Zn3Sn3Sb5P (space group Cm, #8) / r²SCAN / average distance from P to its 4 nearest neighbors 2.407 angstrom / average distance from Sb to its 4 nearest neighbors 2.776 angstrom